We ran WC on HfMoN2 (P-6) (ε_[0001] = +2%, uniaxial) and found that its volume is 12 Å³/atom.
When Mg4S3Te (Cm) is calculated with PBEsol, the mean electron mass is 0.25 m_e.